DFT results

Task: estimate the r2SCAN+rVV10 result for MgSiCl (No. 164).
Answer: enthalpy of formation -0.94 eV atom⁻¹

Task: estimate the RPBE result for the (001) surface of Ho2NiBi4 (P-4m2).
Answer: adsorption energy of atomic carbon at the GGA-RPBE level 3.40 eV, E_ads of CH3 (RPBE) 0.82 eV and E_ads(C) − E_ads(CH3) (RPBE) 2.59 eV

Task: estimate the r2SCAN meta-GGA result for the (110) surface of HfZr2 (C2/m).
Answer: work function Φ 3.53 eV

Task: estimate the r2SCAN meta-GGA result for P in Si(001) under +2% strain exposed to As at Δμ_As = −0.33 eV.
Answer: γ 0.829 J/m2, surface-clearing potential -0.917 eV, average surface stress 1.98 N/m and distance in chemical potential to a phase boundary 0.56 eV

Task: estimate the VASP (PBEsol, Makov-Payne) result for lone Si in Y2O3 at Δμ(O) = −3 eV.
Answer: relaxation energy of the first added electron 0.585 eV, optical depth of the first trapped electron 0.975 eV and E_bind 0.000 eV

Q: What does r2SCAN+rVV10 give for a (110)-oriented LiPt2Al surface (No. 225)?
A: The work function Φ is 4.52 eV.

Task: estimate the r2SCAN+rVV10 result for Zr9Pb2C8 (R-3m).
Answer: net magnetic moment μ 0.00 Bohr magnetons per atom

Task: estimate the r2SCAN+rVV10 result for Cs2PdF6 (Fm-3m).
Answer: enthalpy of formation -2.39 eV atom⁻¹

Task: estimate the r2SCAN hyperfine tensors in a cluster-correlation expansion result for the NV defect in the −1 charge state with Ge in the cap position in zinc-blende SiC (1.3% ¹³C, 3.9% ²⁹Si).
Answer: spin dephasing time T_2* 0.477 µs and transverse relaxation time T_2 1.50 ms

Q: What does r2SCAN meta-GGA give for a (210)-oriented cubic perovskite KPaO3 surface?
A: The surface energy σ is 1.15 J/m2.

Task: estimate the r2SCAN meta-GGA result for parkerite (Ni3Bi2S2).
Answer: net magnetic moment μ 0.00 Bohr magnetons per atom

Q: What does a learned potential, on a structure that the potential relaxed and DFT didn't give for LuHfCu4 (P4/mmm)?
A: The volume after relaxation with a machine-learning interatomic potential instead of DFT is 15.65 Å³ per atom, the E_f (MLIP energy and geometry, not DFT-relaxed) is -0.157 eV atom⁻¹ and the MLP-predicted formation energy with respect to competing phases for a structure relaxed by the MLP only, without DFT is 41 meV atom⁻¹.

Q: What does r2SCAN meta-GGA give for CaCu2S2 (P42/m)?
A: The net magnetic moment μ is 0.00 Bohr magnetons per atom.

Task: estimate the rev-vdW-DF2 result for Tl2SrXeS2 (R-3m).
Answer: enthalpy of formation -0.95 eV atom⁻¹

Task: estimate the VASP (RPBE) result for the Os(0001) surface at a temperature of 25 °C and a pressure of 1000 Pa.
Answer: energy of the most favorable exchange with the second layer 0.00 eV, barrier height for OH + H 0.95 eV and log10 of the cleaning time in s 10.8

Task: estimate the RPBE result for a (110)-oriented MgIn surface (No. 123).
Answer: adsorption energy of atomic hydrogen at the GGA-RPBE level 0.32 eV, E_ads of CO (RPBE) -0.22 eV and E_ads(H) − E_ads(CO) (RPBE) 0.54 eV